{"formula": "KTcF6", "sg": "R-3", "xc": "DFT (r2SCAN)", "elastic shear modulus [GPa]": 11, "E-modulus [GPa]": 28}
{"formula": "Pt₂IrSc", "sg": "P4/mmm, #123", "xc": "DFT (r2SCAN)", "elastic shear modulus [GPa]": 127, "E-modulus [GPa]": 323}
{"formula": "ordered RuSe₁.₅S₀.₅", "sg": "P2₁, #4", "xc": "r2SCAN+rVV10", "elastic shear modulus [GPa]": 110, "E-modulus [GPa]": 270}
{"formula": "Sn₂Co₂Th", "sg": "P4/nmm, #129", "xc": "DFT (r2SCAN)", "elastic shear modulus [GPa]": 31, "E-modulus [GPa]": 84}